Calculated properties

LaO(O2) in Cmcm, No. 63 was studied in r²SCAN and PBEsol, where its highest polar longitudinal frequency equals 1029 cm-1.
Within r²SCAN and r²SCAN+rVV10, LaAlTe2 in Pm, No. 6 is found to have a highest polar longitudinal frequency of 292 cm-1.
Sr4P2Te in Fd-3m was studied in r²SCAN and r²SCAN+rVV10, where its highest polar longitudinal frequency equals 274 cm-1.
Within r²SCAN and r²SCAN+rVV10, chalcopyrite AgAlTe2 is found to have a highest polar longitudinal frequency of 333 cm-1.
BaCaMn2O5 in P4/mmm, No. 123 was studied in r²SCAN+U and HSE06, where its highest polar longitudinal frequency equals 743 cm-1.
Within r²SCAN and r²SCAN+rVV10, NH4NaSO4·2H2O in P212121 is found to have a highest polar longitudinal frequency of 3597 cm-1.
Within r²SCAN and r²SCAN+rVV10, La4N2Te3 in Pnma, No. 62 is found to have a highest polar longitudinal frequency of 542 cm-1.
Within r²SCAN and r²SCAN+rVV10, IrTe6I3 in R-3c, No. 167 is found to have a highest polar longitudinal frequency of 179 cm-1.
Within r²SCAN and HSE06, Y6FeSi2S14 in P3, No. 143 is found to have a highest polar longitudinal frequency of 578 cm-1.
Within DFT (r2SCAN), AgZn2AlO4 in I-42m, No. 121 is found to have a highest polar longitudinal frequency of 795 cm-1.
ordered MoSe1.5S0.5 in P3m1, No. 156 was studied in r²SCAN and r²SCAN+rVV10, where its highest polar longitudinal frequency equals 438 cm-1.
Within r²SCAN and r²SCAN+rVV10, ZnInGaSe4 in I-4 is found to have a highest polar longitudinal frequency of 270 cm-1.
NiGeF6 in P-31c, No. 163 was studied in r²SCAN+U and HSE06, where its highest polar longitudinal frequency equals 691 cm-1.
Rb2Pd3S4 in Fddd, No. 70 was studied in DFT (r2SCAN), where its highest polar longitudinal frequency equals 312 cm-1.
Within DFT (r2SCAN), rhabdophane-type SmPO4 in P6422, No. 181 is found to have a highest polar longitudinal frequency of 1163 cm-1.
Within r²SCAN and r²SCAN+rVV10, orthorhombic LiInSe2 is found to have a highest polar longitudinal frequency of 369 cm-1.
BaSm2PdO5 in P4/mbm, No. 127 was studied in DFT (r2SCAN), where its highest polar longitudinal frequency equals 696 cm-1.
Within DFT (r2SCAN), ordered Cd0.5Zn0.5SiP2 in I-4, No. 82 is found to have a highest polar longitudinal frequency of 509 cm-1.
Ba2CaMgAl2F14 in C2/c was studied in DFT (r2SCAN), where its highest polar longitudinal frequency equals 714 cm-1.
Within DFT (r2SCAN), Na2Er2B2TeO10 in P21/c, No. 14 is found to have a highest polar longitudinal frequency of 1468 cm-1.
Rb2Ti(IO3)6 in R-3, No. 148 was studied in DFT (r2SCAN), where its highest polar longitudinal frequency equals 833 cm-1.
Within r²SCAN+rVV10 and HSE06, Ag(O2)2F in C2/m, No. 12 is found to have a highest polar longitudinal frequency of 1488 cm-1.
β-ZrF4 was studied in DFT (r2SCAN), where its highest polar longitudinal frequency equals 690 cm-1.
IrAsS in Pca21 was studied in DFT (r2SCAN), where its highest polar longitudinal frequency equals 397 cm-1.